Simulation summary

aqueous Si–Si hydrolysis of the silicon model cluster SiH₂(OH)–SiH₂SiH₃, extra explicit H2O: 3, medium: pure water, mechanism: direct with no adduct by B3LYP-D4/C-PCM (remark: this method missed its lab check) => Gibbs free energy increase at 25 °C between the two points that define the ωB97M-V barrier 106.9 kJ mol⁻¹
hydroxylated α-Al₂O₃(0001) surface with 15.3 bridging OH groups per nm², C atom (in C5H5Ru; bonded to H, 2 C and Ru; one of 5 alike) of the adsorbed product of the step O-H* + RuCp2 → O-Ru(C5H5)* + CpH, 0.73 nm⁻² coverage by r²SCAN+rVV10 (remark: the product may have lower forms) => C-H bond distance 1.08 Å, minimum C–C bond length 1.43 Å, length of the longest carbon–carbon bond 1.44 Å, C-Ru bond distance 2.09 Å, vertical offset Δz from the highest non-H atom of the pre-adsorption surface 3.1 Å
A-La₂O₃, hydrogen interstitial (Hᵢ), charge-state-specific ground-state geometry by DFT-HSE06 (remark: not checked against measurements) => relaxation volume in charge state +1 with the Fermi level at the valence band maximum 5.9 Å^3, relaxation volume in charge state +1 with the Fermi level at the conduction band minimum 6.8 Å^3, dE_f/dε_∥ ((001) biaxial strain, tension positive, charge state +1, E_F = E_VBM) -72 meV/%, minimum ∂E_form/∂ε over orientations, uniaxial tension along [100] with lateral relaxation, charge state +1, Fermi level at E_v -45 meV/%, max. dE_f/dε over orientations (uniaxial stress ∥ [100], tensile ε > 0, q = +1, E_F = E_VBM) 4 meV/%
amorphous In-Zn oxide (In:Zn = 1:3), O atom (of a hydroxyl; neighbours Zn at 2.05 Å (which has 4 O), Zn at 2.09 Å (4 O), Zn at 2.13 Å (5 O); H at 0.968 Å; 0.97 Å from the defect) at interstitial H (charge +1; as a hydroxyl; nearest metals Zn at 2.3 Å, Zn at 2.4 Å, Zn at 2.5 Å, Zn at 2.6 Å and Zn at 2.7 Å), 1 eV broadening, energy scale calibrated to ZnO's measured peak by r²SCAN with a full core hole (remark: not checked against measurements; a learned potential made the glass) => O K-edge XAS peak cross-section (1st of 3 peaks) 1.19 Mb, O K-edge XAS peak cross-section (peak 2 of 3) 1.11 Mb, O K-edge XANES intensity at the top of peak 3 of 3 (as a cross section) 0.48 Mb
surface reaction CH₃OH_ads → CH₃O_ads + H_ads on single-crystal Ru(101̄5) by optB88-vdW//rev-vdW-DF2 (remark: the same calculation in rev-vdW-DF2 missed its lab check) => intrinsic activation energy of the surface step, from the adsorbed reactant 0.46 eV, apparent activation energy relative to the gas-phase reactant -0.58 eV
third transition state in the aqueous cleavage of the Si-O bond of Si(OSiH3)2F-OSiH3 (a cluster model of SiO2) by water (helped by H2SO4), 3 further explicit waters, etchant at 1 mol/L, its parts already together, associative path; at this point: Si-O breaks by B3LYP-D4/C-PCM => interatomic distance r(Si-O) for the bond to the departing group 2.321 Å, imaginary frequency (absolute value) 127 cm-1
AlN with 4.17% cation-site Gd doping in the layered-hexagonal (h-BN-type) phase, layers held planar, fully relaxed, single Al₄₆Gd₂N₄₈ SQS by DFT-PBEsol (remark: not checked against measurements) => ΔE vs. wurtzite (B4) 194.5 meV per formula unit
wurtzite Al₀.₇₅Sc₀.₂₅N alloyed with Zn at 8.33% of the metal sites and O at 8.33% of the non-metal sites, zero stress, one Al₃₂Sc₁₂Zn₄N₄₄O₄ SQS supercell, coherent switching path through the planar layered-hexagonal structure by DFT (LDA) (remark: not checked against measurements) => polarization switching barrier 97.4 meV per formula unit, total energy change on polarization reversal with the dopant configuration frozen 22.0 meV per formula unit
Se + Ru system (two neutral atoms in free space), lowest state found, impact parameter b = 0, vs. E_cm by scalar-relativistic r²SCAN (remark: not checked against measurements) => internuclear separation at closest approach for E = 1 eV 1.738 Å, internuclear separation at closest approach for E = 3 eV 1.678 Å, internuclear separation at closest approach for E = 10 eV 1.542 Å, internuclear separation at closest approach for E = 30 eV 1.354 Å, internuclear separation at closest approach for E = 100 eV 1.113 Å, internuclear separation at closest approach for E = 300 eV 0.878 Å
atomic H adsorbed on hydroxylated monoclinic HfO2(-111), with 2.3 terminal OH and 2.3 bridging OH per nm², adsorbate density 0.76 nm^-2 by r²SCAN+rVV10 (remark: a bond of the surface opens) => shortest bond from adsorbate H to surface O 0.96 Å
electron-impact ion-pair formation from gas-phase IrOCl giving IrO⁺ and Cl⁻ by r²SCAN-D4//ωB97X-D3(BJ) (remark: not checked against measurements) => thermodynamic energy threshold E_thr at 0 K 9.89 eV
polar dissociation of gaseous V(SiH₃)₃ under electron impact (positive ion: rearranged V(SiH₃)₂⁺, negative ion: SiH₃⁻) by r²SCAN-D4//ωB97X-D3(BJ) (remark: not checked against measurements) => thermodynamic energy threshold E_thr at 0 K 6.28 eV
Si(100)-(2×1), with one OH and one H on each dimer, and every OH on the same side of the row, reaction BuSH → SBu* + H* (by S-H scission, opening one of the surface's Si-Si bonds; BuSH = butanethiol), 1.18 nm² cell by optB88-vdW//r²SCAN+rVV10 (remark: not checked against measurements) => adsorbed-product state energy with respect to the isolated reactants (with annealing of the surface) -0.54 eV
surface reaction CH₂CHCHO_ads → CH₂CHCO_ads + H_ads on single-crystal Rh(111) by rev-vdW-DF2 (remark: this method missed its lab check) => intrinsic activation energy of the surface step, from the adsorbed reactant 0.30 eV, apparent activation energy relative to the gas-phase reactant -1.83 eV
cubic CoSi (cobalt silicide) [P2₁3], oxygen interstitial migration by DFT-r2SCAN (remark: not checked against measurements) => migration energy for three-dimensional diffusion excluding zero-point energy 1.08 eV, 3D migration energy barrier E_m with zero-point correction 1.04 eV
amorphous phase of In-Ga-Zn-O with 5:1:3 cation stoichiometry, O atom (neighbours Zn at 1.97 Å (which has 4 O), Zn at 2.03 Å (4 O), In at 2.14 Å (5 O), In at 2.19 Å (5 O)), quenched sample no. 3, free of defects, convolved with a 1 eV broadening function, energies calibrated on the observed peak of ZnO by r²SCAN with a full core hole (remark: not checked against measurements; a learned potential made the glass) => O K-edge XAS peak cross-section (1st of 3 peaks) 1.06 Mb, O K-edge XAS peak cross-section (peak 2 of 3) 0.71 Mb, O K-edge XANES intensity at the top of peak 3 of 3 (as a cross section) 0.41 Mb
the gas-phase dissociative electron attachment e⁻ + HfF4(NMe3) → HfF4⁻ + NMe3 by PBE0-D3(BJ)//ωB97X-D3(BJ) (remark: not checked against measurements) => thermodynamic energy threshold E_thr at 0 K 0.73 eV
reaction Sc(OH)₃(g) + e⁻ → Sc(OH)₂⁺(g) + OH(g) + 2e⁻ by ωB97M-V//ωB97X-D3(BJ) (remark: not checked against measurements) => thermodynamic energy threshold E_thr at 0 K 11.38 eV
the asymmetric 82° grain boundary (-1 3 -2)/(-1 0 1) in C54 TiSi2, with a the shortest axis and c the longest by RPBE (remark: not checked against measurements; a lower structure may exist) => grain boundary energy per unit area 0.94 J/m^2
Ta grain boundary diffusion along the Σ9 (221)[11̄0] symmetric tilt boundary in fcc Cu by RPBE (remark: the same calculation in r2SCAN missed its lab check) => substitutional tantalum energy relative to the most stable tantalum state there 0.00 eV, E(Ta_Cu + V_Cu pair) − E(most stable Ta state there) 0.15 eV, energy difference between the Ta interstitial or interstitialcy and the most stable state of Ta there 0.73 eV
bare NiSi(010), in the setting Pnma, whose b is the shortest axis, surface Ni atom (bonded to 4 Si, and to Se of the adsorbate; 0.1 Å above the adsorbate-free surface's top heavy atom) beside reacted H2Se (split into Se (on Ni and Si) and 2 × H (on Si)), coverage 0.89 per nm² by PBEsol ΔSCF on r²SCAN+rVV10 geometries (remark: its lab check passed, but had no case like this; the thin slab distorts; the surface is metastable, as it has a lower form; other products may be lower) => binding energy offset of the nickel 2p3/2 photoemission peak from the substrate's own peak -0.71 eV
gaseous Ge(O)Me2, name: dimethyloxogermanium by ωB97X-D3(BJ) => Hirshfeld atomic charge of Ge 0.54 e, Hirshfeld atomic charge of O -0.48 e, sum of Hirshfeld atomic charges within each CH3 ligand -0.03 e
the gas-phase dissociative electron attachment e⁻ + TiCl(NH2) → TiCl + NH2⁻ by PBE0-D3(BJ)//ωB97X-D3(BJ) (remark: not checked against measurements) => thermodynamic energy threshold E_thr at 0 K 3.38 eV
gas-phase reaction InMe2(OiPr) → InHMe2 + Me2CO by transition-state theory on PBE0-D3(BJ) (remark: not checked against measurements) => lg(k∞/s⁻¹) at T = 200 °C 2.1, lg(k∞/s⁻¹) at T = 300 °C 4.0, lg(k∞/s⁻¹) at T = 400 °C 5.4
am-InGaZnO₄, O atom (of a hydroxyl; neighbours In at 2.19 Å (which has 6 O), In at 2.21 Å (5 O), In at 2.30 Å (5 O); H at 0.971 Å; 0.97 Å from the defect) at an O vacancy holding two H (charge +2; as one H on metal and a hydroxyl; the missing O was bonded to 2 Ga and 1 Zn; nearest metals Ga at 2.0 Å, Zn at 2.1 Å, Ga at 2.5 Å, Ga at 3.1 Å and In at 3.4 Å) by LAK on r²SCAN geometries (remark: such values missed their lab check; a learned potential made the glass) => oxygen-17 quadrupolar coupling C_Q -6.09 MHz, quadrupole asymmetry parameter η 0.31
elementary step CH₃C(CH)CH₃* + * → CH₃C(C)CH₃* + H* on Al₃Ti(110) with Al termination by r²SCAN+rVV10//rev-vdW-DF2 (remark: the same calculation in rev-vdW-DF2 missed its lab check) => intrinsic activation energy of the surface step, from the adsorbed reactant 0.56 eV
Ru atom inserted into amorphous La₂Si₂O₇, mean over the most stable site of each cell by r²SCAN+rVV10 on r²SCAN geometries (remark: not checked against measurements; a learned potential made the glass) => (3+/4+) transition level above the valence band 1.00 eV, (2+/3+) triple donor level above the valence band 1.59 eV, (+/2+) double donor level above the valence band 2.56 eV, (0/+) donor level above the valence band 2.82 eV, acceptor ionization energy (-/0) 3.60 eV
SiOCH, modeled as methylated amorphous SiO₂ with 2.8 Si-CH₃ and 1.4 OH per nm², reaction [C2H3O2]* + Ru(C6H6)(chd) → [C2H3O2]Ru(C6H6)* + chd (Ru(C6H6)(chd) = (benzene)(1,3-cyclohexadiene)ruthenium) at a full inhibitor layer of acetic acid (bound by AcOH + OH* → C2H3O2* + H2O; 0.7 per nm²), 1.45 nm² surface unit cell by ωB97M-V//r²SCAN+rVV10 (remark: not checked against measurements; from a constrained structure, not a true saddle; one patch of a glass that a learned potential made; the products lie above the transition state; the slab may have a lower form) => TS energy relative to separated reactants 2.66 eV
reactant complex of the gas-phase reaction Ru(cyclo[CHCHCHCHN])(EtCp) + C6H5OH → Ru(OC6H5)(EtCp) + cyclo[CHCHCHCHNH], singlet; second reactant: a molecular model of a phenolic hydroxyl; surface modeled: an oxidised carbon mask, or a resist by ωB97M-V//ωB97X-D3(BJ) (remark: not checked against measurements) => 298 K enthalpy referenced to the isolated reactants -52.1 kJ mol⁻¹
am-Ga₂O₃, O atom (bonded to 3 Ga; 3.17 Å from the defect) at an O vacancy holding one H (charge +1; as H on metal; the missing O was bonded to 3 Ga; nearest metals Ga at 1.7 Å, Ga at 2.0 Å, Ga at 2.0 Å, Ga at 2.9 Å and Ga at 3.1 Å) by DFT-r2SCAN (remark: not checked against measurements; a learned potential made the glass; without the cell's charged background, about 0.2 eV higher per unit of positive charge; with the core hole its sign may differ) => initial-state O 1s core-level shift (CLS) from the mean O binding energy in the defect-free film 0.14 eV, O 1s binding energy shift in the initial-state approximation, relative to the same atom without the defect 0.01 eV
rutile TiO₂, aluminum substitutional on titanium (Al_Ti), charge 0, spin 1/2, about C1 symmetry, nucleus: Ti with 6 O at 1.84 to 2.17 Å, 2.17 Å from the atom with the most spin by PBEsol on HSE06 geometries => ⁴⁷Ti Fermi contact term a_iso 1.78 MHz, dipolar hyperfine constant T for ⁴⁷Ti (A∥ = a_iso + 2T) -0.15 MHz, e²qQ/h of ⁴⁷Ti -11.2 MHz, N↑ − N↓ in the atom's Voronoi cell -0.018 electrons
aqueous oxidation of the Si-C bond of Si(OH)3-CH2SiH3 (a cluster model of SiC or SiCO) by peracetic acid, 1 M etchant, +3 explicit H2O, multi-step oxidation by PBE0-D3(BJ)/SMD//B3LYP-D4 (remark: this method missed its lab check; the change with temperature is unreliable) => decadic logarithm of the Eyring–Polanyi rate per bond in s⁻¹ at 80 °C with etchant at 1 mol dm⁻³ -8.6